Simulation summary

[r2SCAN+rVV10] Na₂Se(111) covered by PtTe(0001): shortest distance across the interface = 3.14 angstrom, dipole potential step across the interface = 0.985 eV
[r2SCAN+rVV10] trigonal SiO₂(10-11) covered by Ca₃PN(110), coincidence cell 2: shortest distance across the interface = 1.67 angstrom